DFT results

Q: What does DFT-PBEsol give for PdIrCo₄Pt₂ (space group P2/m, monoclinic) (1 + 1 superlattice)?
A: The formation enthalpy is 0.04 eV atom⁻¹.

Task: estimate the SevenNet-l3i5 (machine-learned potential) result for HfGeZr₂O₈ (space group P1, triclinic) (1 + 1 superlattice).
Answer: formation enthalpy -2.93 eV atom⁻¹

Task: estimate the DFT-PBE result for MnCrRhCo (space group P4/nmm, tetragonal) (1 + 1 superlattice) (remark: doubtful: it includes the strain energy of another functional's geometry).
Answer: formation enthalpy 0.07 eV atom⁻¹

Q: What does DFT-PBE give for TaSnS2 (space group P63/mmc) (remark: doubtful: it includes the strain energy of another functional's geometry)?
A: The formation enthalpy is -0.89 eV atom⁻¹.

Q: What does DFT-PBEsol give for Li2AgBi (space group F-43m)?
A: The formation enthalpy is -0.38 eV atom⁻¹.

Q: What does PET-OMat-S (machine-learned potential) give for Pb₂FeSe₂Te (space group P3m1, trigonal)?
A: The formation enthalpy is -0.23 eV atom⁻¹.

Q: What does MACE-MPA-0 (machine-learned potential) give for HfZrCoP (space group P-1, triclinic) (2 + 2 superlattice)?
A: The formation enthalpy is -0.94 eV atom⁻¹.

Task: estimate the DFT-PBE result for Ni₄GaGeAl₂ (space group P4/mmm, tetragonal) (1 + 1 superlattice).
Answer: formation enthalpy -0.45 eV atom⁻¹

Q: What does DFT-r2SCAN give for ZrTiGe₂ (space group Pmn2₁, orthorhombic) (remark: doubtful: it includes the strain energy of another functional's geometry)?
A: The formation enthalpy is -0.74 eV atom⁻¹.

Task: estimate the revPBE result for BaSrZnMoO6 (space group F-43m) (1 + 1 superlattice) (remark: doubtful: it includes the strain energy of another functional's geometry).
Answer: formation enthalpy -2.09 eV atom⁻¹

Q: What does SevenNet-l3i5 (machine-learned potential) give for SnGe₃ (space group Pmn2₁, orthorhombic)?
A: The formation enthalpy is 0.02 eV atom⁻¹.

Task: estimate the DFT-r2SCAN result for CsKPtC₂ (space group P2/c, monoclinic) (2 + 2 superlattice).
Answer: formation enthalpy -0.21 eV atom⁻¹

Task: estimate the PET-OMAD-S (machine-learned potential) result for cubic CsPbBr3 (space group Pm-3m).
Answer: formation enthalpy -1.39 eV atom⁻¹

Q: What does PET-MAD-S 1.6 (machine-learned potential) give for D019 Ti₃Ga?
A: The formation enthalpy is -0.37 eV atom⁻¹.

Task: estimate the DFT-PBE result for ScVGe₂ (space group Pmn2₁, orthorhombic).
Answer: formation enthalpy -0.44 eV atom⁻¹

Q: What does r²SCAN+rVV10 give for a 2D sheet of ScSbSeTe₂ (remark: doubtful: it includes the strain energy of another functional's geometry)?
A: The formation enthalpy is -0.74 eV atom⁻¹.